Simulation summary

hexagonal Mg4IrPtSi2 (P-6m2), (11-20) face, 6.3 Å slab by r2SCAN meta-GGA -> specific surface energy 1.34 J m⁻²
AlGeO3 (P-31m), (11-20) surface, 9.7 Å film by r2SCAN meta-GGA -> mean nearest-neighbour distance 1.761 Å, film thickness (nucleus to nucleus) 9.118 Å, minimum distance between any two atoms 1.696 Å
cubic V3Al (Pm-3n) by HSE03+SOC -> D(E) averaged from about 0.4 eV below to about 0.4 eV above EF 1.225 states/eV per atom
orthorhombic Nb4Mn3Fe (Pmmm), neutral Nb_Mn center (site 1 of 2), 32-site supercell by DFT (PBEsol) -> average outward displacement of the defect's nearest neighbors 0.043 Å, maximum displacement of a host atom from its unrelaxed position 0.046 Å
hexagonal MoCo6Al (P-6m2), neutral V_Co center (site 2 of 2), 24-site supercell by PBEsol+DMFT -> largest screened d-shell local moment in the paramagnetic phase 0.394 μ_B, max. instantaneous d moment 1.785 μ_B
monoclinic TiSnTaS6 (Cm), neutral Sn_i center, 27-site supercell by r²SCAN+D3(BJ) -> D(E) averaged from about 0.4 eV below to about 0.4 eV above EF 0.403 states/eV per atom
monoclinic ordered In0.875Al0.125As0.625Sb0.375 (Pm), neutral V_In center (site 7 of 7), 32-site supercell by r2SCAN meta-GGA -> average outward displacement of the defect's nearest neighbors -0.650 Å, maximum displacement of a host atom from its unrelaxed position 2.384 Å
RuPtZnAl (F-43m), (110) surface, 17.0 Å film by rev-vdW-DF2 (remark: doubtful: it includes the strain energy of another functional's geometry) -> specific surface energy 2.14 J m⁻²
orthorhombic GdVO3, (100) face, 8.4 Å slab by r2SCAN meta-GGA (remark: not the ground state) -> net spin moment 1.80 μB/atom
CdHg3Zn2Te6 (Pm), neutral Hg vacancy (site 2 of 3), 24-atom cell by SCAN -> calculated largest gap near EF 0.389 eV, calculated HOMO-LUMO energy gap ΔEHL 0.000 eV
gittinsite (CaZrSi2O7), Bi_Si center, substitution level 1/6 by DFT-LDA -> calculated largest gap near EF 2.955 eV, calculated HOMO-LUMO energy gap ΔEHL 0.235 eV
tetragonal V5RuGa2 (P-4m2), neutral O_i center, 32-atom supercell, referenced to the pure elements by r2SCAN meta-GGA -> formation energy E_f -2.46 eV
tetragonal BaScSn (P4/nmm), (100) face, 7.4 Å slab by r2SCAN meta-GGA -> workfunction 3.01 eV
Ti2InN MAX phase, (10-10) face, 7.9 Å slab by r2SCAN meta-GGA -> workfunction 3.72 eV
MgTiAu4, (010) slab, film thickness ca. 9 Å, Miller indices {001} referred to the underlying tetragonal lattice by DFT (PBEsol) -> a 4.805 Å, lattice constant b 4.826 Å, mean nearest-neighbour distance 2.760 Å, thickness excluding van der Waals radii 7.172 Å
hexagonal SrRh6Sb3As (P-6m2), Ru_Rh center (11-fold site), substitution level 1/18 by WC (remark: doubtful: it includes the strain energy of another functional's geometry) -> energy of substitution 0.60 eV
orthorhombic CaPbO3, (001) face, 5.7 Å slab by HSE06 hybrid DFT -> calculated smallest direct gap 2.262 eV
monoclinic CaPt3P (Pm), neutral V_Pt center (9-fold site), 30-site supercell by HSE06 hybrid DFT -> D(E) averaged from about 0.4 eV below to about 0.4 eV above EF 0.366 states/eV per atom
tetragonal MgTi2Mo (P4/mmm), (110) face, 9.1 Å slab by r²SCAN+rVV10 -> D(E) averaged from about 0.2 eV below to about 0.2 eV above EF 1.186 states/eV per atom
hexagonal TiMo2GaC2 (P63/mmc), Cd_Ga center, substitution level 1/8 by HSE06 hybrid DFT -> D(E) averaged from about 0.4 eV below to about 0.4 eV above EF 0.324 states/eV per atom
LiFeCl4 (I-4), (100) surface, 8.4 Å film by r2SCAN meta-GGA -> electron affinity χ 6.07 eV
monoclinic NbWS3Te (Pm), neutral Te_W center, 36-site supercell by rVV10 -> D(E) averaged from about 0.4 eV below to about 0.4 eV above EF 0.456 states/eV per atom
trigonal Ta3MoC2 (P3m1), neutral C_i center, 24-site supercell by DFT (PBEsol) -> D(E) averaged from about 0.4 eV below to about 0.4 eV above EF 0.353 states/eV per atom
monoclinic ordered Sr0.75Ca0.25O3 (C2) by HSE06 hybrid DFT -> ΔE_mix vs. Aea2 SrO3 and Aea2 CaO3 1.467 meV/atom
hexagonal CoFe (P-6m2), Ni_Fe center, substitution level 1/18 by OFR2 (remark: doubtful: it includes the strain energy of another functional's geometry) -> energy of substitution -0.63 eV
tetragonal PtAg8 (I4/mmm), Pd_Ag center (next to 10 Ag and 2 Pt), substitution level 1/24 by DFT (PBEsol) -> D(E) averaged from about 0.4 eV below to about 0.4 eV above EF 0.290 states/eV per atom
orthorhombic La2OS2 (Ibam), N_O center, substitution level 1/6 by r²SCAN50 (remark: doubtful) -> calculated largest gap near EF 4.158 eV
rhombohedral Ge9C (R3m), (11-20) face, 5.8 Å slab by HSE06 hybrid DFT (remark: doubtful) -> workfunction 4.50 eV
tetragonal La2Pd3AlSi4 (P-4m2) by r2SCAN meta-GGA -> D(E) averaged from about 0.4 eV below to about 0.4 eV above EF 0.326 states/eV per atom
triclinic La5Ru2 (P-1), Au_Ru center, substitution level 1/8 by HSE06 hybrid DFT -> D(E) averaged from about 0.4 eV below to about 0.4 eV above EF 0.783 states/eV per atom
La2RhCo3As4 (C222), Ga substituting for As (site 1 of 3), 1 in 12 by r2SCAN meta-GGA -> a 5.980 Å, lattice constant b 6.001 Å, lattice constant c 9.556 Å, ⟨dNN⟩ (dopant site, 4-fold coordination) 2.427 Å, volume change per atom -0.004 %
orthorhombic ordered Mg1.5Zn4.5Al (Immm) by HSE12s -> calculated bandgap energy 0.00 eV